{"compound": "amorphous SiO2 with 4.1 OH per nm²", "system": "surface Si atom (bonded to 3 O, and to F of the adsorbate; 3.6 Å below the adsorbate-free surface's top heavy atom) beside reacted WF6 (split into F5W (on O) and F (on Si)), coverage 0.69 per nm²", "method": "r2SCAN ΔSCF on r2SCAN+rVV10 geometries", "remark": "its lab check passed, but had no case like this; one small patch, and a learned potential made the glass; the surface is metastable, as it has a lower form; other products may be lower", "Si 2p3/2 core-electron binding energy (CEBE) from the adsorbate-free substrate's vacuum level on a scale anchored to one measured line [eV]": 109.21, "silicon 2p3/2 core-electron binding energy shift (ΔCEBE) from the same level in the substrate [eV]": 0.35, "Si 2p3/2 CLS in the initial-state approximation, relative to the substrate peak [eV]": 0.12, "core-hole screening contribution to the Si 2p3/2 BE shift relative to the substrate signal [eV]": 0.23}
{"compound": "InGaZnO4 in the amorphous phase", "system": "Ga atom (neighbours O at 1.81, 1.83, 1.84 and 1.89 Å; nearest metal Zn at 3.09 Å; 2.44 Å from the defect) at interstitial H (charge +1; as a hydroxyl; nearest metals Zn at 2.2 Å, Ga at 2.4 Å, In at 2.7 Å, Ga at 2.8 Å and In at 2.9 Å)", "method": "HSE06 on r2SCAN geometries", "remark": "such values missed their lab check; a learned potential made the glass", "nuclear quadrupole coupling constant C_Q of ⁷¹Ga [MHz]": 19.0, "asymmetry parameter of the nuclear quadrupole interaction": 0.60}